DFT results

the reaction W(OH)F4* → WF4* + OH* on W(110)
functional: optB88-vdW//rev-vdW-DF2
remark: this method puts whole depositions too far uphill
reaction energy with each species adsorbed separately: -0.49 eV

MoCl* dissociation to Mo* and Cl* on the Mo(321) surface
functional: RPBE//rev-vdW-DF2
activation barrier relative to the adsorbed reactant: 0.24 eV

alpha-alumina, carbon interstitial, charge +3, spin 1/2, about C1 symmetry, nucleus: O with 1 C at 1.37 Å and 3 Al at 1.95 to 2.24 Å, 1.37 Å from the atom with the most spin
functional: DD-PBE0 on HSE06 geometries
remark: a lower, rearranged state exists
¹⁷O hyperfine coupling (Axx + Ayy + Azz)/3: -26.9 MHz
anisotropic ¹⁷O hyperfine coupling constant b (A∥ = a + 2b): -14.6 MHz
¹⁷O quadrupolar coupling constant CQ: -7.94 MHz
local spin population from Voronoi analysis: 0.072 electrons

second transition state in the aqueous oxidation of the Si-Si bond of Si(BH3⁻)(SiH3)(OH)-SiH3 (a cluster model of silicon with boron) by HO2⁻, 3 further explicit waters, etchant at 1 mol/L, multistep oxidation; at this point: Si-O forms, Si-Si breaks and O-O breaks
functional: ωB97M-V/SMD//B3LYP-D4
remark: continuum solvation is poor at so high a charge
WBI(Si–Si_leaving): 0.76
IAO charge on the central Si atom: 0.63 e
charge of the departing Si atom in the intrinsic atomic orbital basis: 0.55 e
WBI of the forming Si–O bond: 0.12

the reaction RhO(Cp)* → RhO* + (Cp)* on Rh(211)
functional: optB88-vdW//rev-vdW-DF2
remark: this method puts whole depositions too far uphill; a bond is so stretched that an adsorbate may be little more than its pieces
reaction energy with each species adsorbed separately: -0.10 eV

iridium (Ir) (space group Fm3̄m), [011] step on the (100) surface, unreconstructed, monatomic step, from vicinal (5 1̄ 1), terrace width 6.8 Å
functional: LDA on rescaled PBEsol geometries
remark: the same calculation in r2SCAN+rVV10 missed its lab check
step energy per repeat unit along the edge: 228 meV
step formation energy β per unit length: 84.4 meV/Å

ZnInGaO4 (space group R3m), interstitial Si
functional: DD-RSH-CAM
remark: the guest may have taken a host atom's site; this charge state isn't settled
shortest Si–O separation, defect charge +4: 1.62 Å
shortest Si–O separation, defect charge +3: 1.63 Å

gaseous ZnCl(hfac), hfac: hexafluoroacetylacetonato
functional: PBE0-D3(BJ)
interatomic distance between the central zinc atom and the chlorine atom of the ligand: 2.086 Å
interatomic distance between the central zinc atom and the oxygen atom of the ligand: 1.933 Å
intrinsic atomic orbital charge on the central Zn: 1.45 e
net atomic charge of the central zinc atom by Bader partitioning: 1.27 e

gas-phase reaction Ru(CO)4(NCMe) → Ru(CO)3(NCMe) + CO, NCMe: acetonitrile
functional: PBE0-D3(BJ)
remark: this method missed its lab check
bond dissociation enthalpy, ΔH_298: 121.2 kJ mol⁻¹
entropy change of the reaction at 298 K and 1 bar: 165 J/(mol K)

reaction SiH₂Cl₂(g) + e⁻ → SiHCl₂⁺(g) + H(g) + 2e⁻
functional: r2SCAN-D4//ωB97X-D3(BJ)
remark: not checked against measurements
thermochemical threshold at 0 K: 11.60 eV

4H-silicon carbide, missing carbon atom neighboring titanium on the silicon site, 4H polytype, charge -1, spin 1/2, on the hexagonal site of C and the quasi-cubic site of Si, about Cs symmetry, nucleus: Ti with 3 C at 2.07 to 2.19 Å and 1 Si at 2.63 Å, part of the defect and with the most spin
functional: DD-PBE0 on HSE06 geometries
local spin population from Voronoi analysis: 0.308 electrons

the gas-phase dissociative ionization e⁻ + MnOCl → MnO + Cl⁺ + 2 e⁻
functional: ωB97M-V//ωB97X-D3(BJ)
remark: not checked against measurements; spin-contaminated
thermochemical threshold at 0 K: 16.86 eV

reaction CO(OH)₂(g) + e⁻ → HOCO(g) + OH⁻(g), parent molecule: carbonic acid
functional: CCSD(T)//ωB97X-D3(BJ)
remark: not checked against measurements
thermochemical threshold at 0 K: 2.99 eV

wz-GaN:Be,Zr with 16.7% Be and 16.7% Zr as percentages of all cation sites, no applied stress, one SQS realization with cell contents Ga₃₂Be₈Zr₈N₄₈
functional: HSE06
remark: the same calculation in r2SCAN+rVV10 missed its lab check
ion-clamped dielectric constant perpendicular to c: 5.54
high-frequency dielectric constant parallel to the c axis: 5.67

α-cristobalite SiO₂ (101) with silanol number αOH = 4.9 nm⁻² (single silanols), C atom (in C4H12NOSi; bonded to 3 H and C; one of 2 alike) of the adsorbed product of the step O-SiH2(NEt2)* + N2O → O-SiH(NEt2)(OH)* + N2 (earlier: SiH2(NEt2)2 binds at O-H and loses NEt2 as HNEt2), surface coverage 0.61 nm⁻²
functional: r2SCAN on r2SCAN+rVV10 geometries
remark: the product may have lower forms
ground-state q_Bader(C): 0.02 e
Bader charge of C with the core hole (hole charge included): -1.09 e
change in adsorbate Bader electron population from the ground state to the core-hole state (overestimates electron transfer): 0.06

o-hafnium oxide (space group Pca2₁), nickel interstitial
functional: r2SCAN with HSE06 band edges
remark: a lower state may be missing; the carriers may be the host's own; a charge may not be stable; a further charge may be stable
upper limit of the stable charge-state range: 4 e

ordered In₀.₁₂₅Al₀.₈₇₅N (space group Cm), iron on the aluminum site, ordered alloy, Wyckoff position 2a, coordinated by 4 N at an average distance of 1.91 Å
functional: HSE06
remark: this method missed its lab check
upper limit of the stable charge-state range: 1 e
minimum stable charge q_min: -1 e

initially bare TiN(100), after replacing 8.4 N per nm² by O, removal of one surface atom as TiO2(g), 0.71 nm² cell
functional: r2SCAN+rVV10
remark: not checked against measurements; an upper bound; r2SCAN+rVV10's magnetism here may be an artefact
E_removal (easiest site found, any ligands from the surface): 10.16 eV

5-atom Al nanocluster on ML h-BN, lowest-energy structure found, unreacted with the surface
functional: PBEsol
remark: the same calculation in r2SCAN+rVV10 missed its lab check
binding energy per atom relative to isolated adatoms (positive = bound): 1.66 eV
energy required to detach a single atom from the cluster onto the bare surface as an isolated adatom: 2.39 eV
E_form per atom (vs. bulk metal): 1.79 eV
average energy per atom needed to remove all atoms of the cluster from the surface to vacuum as free atoms: 2.02 eV
dissociation energy into adsorbed 3-atom and 2-atom clusters: 3.13 eV

Ru(acac)3/O₂ thermal ALD of Ru on the Ru(0001) substrate with an extra NH₃ step ending each cycle, doses: 10 Pa for 2 s then 100 Pa for 10 s then 100 Pa for 10 s, with 5 s purges, acac: acetylacetonate
functional: a mean-field microkinetic model on optB88-vdW//rev-vdW-DF2 (worse than guessing on published processes)
remark: this model missed its lab check; the model has no sink for the precursor's carbon, so any that stays limits growth; no sign that the precursor is stable
T_max of the ALD window (temperature scan from 50 to 400 °C): 400 °C

single Mo atom on free-standing ML 1H-WSe₂ with a pair of nearest-neighbour vacant Se columns, adsorption geometry, 77-atom sheet under periodic boundary conditions
functional: r2SCAN+rVV10
HOMO energy relative to the vacuum level on the atom's side: -5.06 eV
E_LUMO − E_vac (atom side): -4.27 eV

the reaction cyclo[CCH2CHCHCHCHCH2CH]* → cyclo[CCH2CHCHCHCHCHCH]* + H* on Al-terminated θ-CuAl2(001)
functional: harmonic transition-state theory on rev-vdW-DF2
remark: this method missed its lab check on barriers
lg(k_fwd/s⁻¹) at 200 °C: 3.9
lg(k_fwd/s⁻¹) at 300 °C: 5.4
lg(k_fwd/s⁻¹) at 400 °C: 6.4
common logarithm of the rate constant of the back reaction in s⁻¹ per site, at 300 °C and unit coverages: 5.7

isolated system of one neutral boron atom and one neutral platinum atom, lowest-energy state found, zero impact parameter, as a function of c.m. collision energy
functional: scalar-relativistic MP2
remark: not checked against measurements
turning-point distance for a collision energy of 300 eV: 0.625 Å
turning-point distance for a collision energy of 1000 eV: 0.4233 Å
turning-point distance for a collision energy of 3000 eV: 0.2774 Å

Ag_i in amorphous SiO₂, q = +1, mean over supercells
functional: HSE06 on r2SCAN geometries
remark: the same calculation in r2SCAN missed its lab check; a learned potential made the glass
migration barrier over 10 Å from the lowest-energy site: 0.48 eV